## trigonal BaSi2 (P-3m1), (11-20) surface, 10.1 Å film
DFT-r2SCAN results
density of states within about 0.2 eV of the Fermi energy: 0.291 states/eV per atom

## BiSbTe3 (#160), free-standing 2D crystal, 1-layer-thick film
PBE+D3(BJ) results
cleavage energy Ecl: 0.47 J/m2

## GeSi2(100) surface (#12), 11.7 Å layer with hydrogen surface passivation
PBE0@PBE results
theoretical band-gap energy: 2.24 eV

## WS2, sheet
DFT-PBE results
maximum phonon frequency at Γ (simulation cell): 428.1 cm^-1

## rutile-type vanadium(II) fluoride, neutral interstitial hydrogen atom (H_{i}), +0.5% biaxial (001) strain, 24-atom supercell, F-rich conditions
DFT-PBEsol results
E_f: 0.85 eV

## WGeSi(100) surface (#65), 7.0 Å thick film
PET-OMAD-S (machine-learned potential) results
E_surf: 1.94 J/m2

## NiCu5(110) surface (#12), 9.8 Å thick film
DFT-r2SCAN results
work function Φ: 4.49 eV

## KLaHfTiO6 (#216)
DFT-PBE results
cell volume per atom: 13.1 Å^3/atom